Computed values

gaseous AsF2Cl⁺, doublet, cation of: chlorodifluoroarsine by ωB97X-D3(BJ) -> q_Hirshfeld(As) 0.86 e, charge on each fluorine atom by Hirshfeld partitioning -0.04 e, q_Hirshfeld(Cl) 0.23 e, Hirshfeld spin population on the As atom 0.52, integrated spin density on each F atom (Hirshfeld partitioning) 0.11, Hirshfeld spin population on the Cl atom 0.26
vacancy-compensated Cd-doped Pca2₁ HfO2, Cd on 6.25% of cation sites and vacancies on 3.12% of O sites, σ = 0, Hf30Cd2O62 SQS (one configuration), monodomain, direction 1 = longest axis, direction 3 = +P defined from the fluorite structure by r²SCAN (remark: not checked against measurements) -> elastic constant C11 357 GPa, elastic constant C22 374 GPa, elastic constant C33 383 GPa, elastic constant C23 129 GPa, elastic constant C13 114 GPa, elastic constant C12 139 GPa
3C-SiC, C interstitial, lowest-energy configuration for each charge state by DD-r2SCAN (remark: the spin is unsure; not checked against measurements) -> trap level E_t − E_v (+/0) 1.77 eV, pressure dependence of the (+1/0) level above E_V, d(E_T − E_V)/dP 8 meV/GPa, ∂(E_CBM − ε(+1/0))/∂P -10 meV/GPa
monoclinic HfO2, O vacancy adjacent to the O vacancy, charge +1, spin 1/2, on the O site with 4 Hf at a mean 2.20 Å and the O site with 3 Hf at a mean 2.08 Å, about C1 symmetry, nucleus: Hf with 6 O at 2.04 to 2.22 Å, 6.28 Å from the atom with the most spin by r2SCAN on HSE06 geometries -> net spin within the atom's Voronoi cell 0.097 electrons